| Compound | Space group | System | Functional | Remark | Result |
|---|---|---|---|---|---|
| trigonal indium(I) selenide | #164 | - | LDA | - | DOS within ~0.2 eV of EF 0.299 states/eV per atom; ⟨vF⟩ 8.286 10⁵ m/s |
| NbCuTe2 | P21/m | (001) surface, 20.6 Å film | MS-B86bl | - | DOS within ~0.2 eV of EF 0.296 states/eV per atom |
| tetragonal YLaBC₂ | #107 | - | BEEF-vdW | - | DOS within ~0.2 eV of EF 0.312 states/eV per atom |
| tetragonal yttrium iron palladium silicide YFePdSi₂(100) surface | #119 | 5.9 Å slab | PBEsol+SOC | doubtful | DOS within ~0.2 eV of EF 0.871 states/eV per atom; largest local spin magnetic moment μ_spin 1.712 Bohr magnetons; magnitude of the largest atomic orbital magnetic moment 0.057 Bohr magnetons |
| TaMo2 | P4/mmm | (110) surface, 9.0 Å film | r2SCAN | doubtful | DOS within ~0.2 eV of EF 0.700 states/eV per atom |
| monoclinic ZrPd₆Au₂ intermetallic | #12 | (100) face, 16.8 Å slab | HISS | - | DOS within ~0.2 eV of EF 0.241 states/eV per atom |
| orthorhombic scandium rhodium cobalt germanide Sc₃RhCo₂Ge₃(010) surface | #38 | 11.0 Å slab | r2SCAN | - | DOS within ~0.2 eV of EF 0.758 states/eV per atom |
| orthorhombic calcium gold tin nitride Ca₄AuSnN₂(110) surface | #38 | 7.1 Å slab | PBEsol | - | DOS within ~0.2 eV of EF 0.464 states/eV per atom |
| SrPtAuAl5 | Imm2 | (100) surface, 10.3 Å film | MS0 | - | DOS within ~0.2 eV of EF 0.408 states/eV per atom |
| tetragonal SrMg₃La₂ intermetallic | #123 | (110) face, 11.3 Å slab | r2SCAN | - | DOS within ~0.2 eV of EF 1.030 states/eV per atom |
| A15 molybdenum(001) surface | - | 10.6 Å slab | PBEsol | - | DOS within ~0.2 eV of EF 0.852 states/eV per atom |
| MgSc3Zn | - | (010) film, about 10 Å thick ({001} on the underlying tetragonal axes) | HSE06 | - | DOS within ~0.2 eV of EF 0.805 states/eV per atom |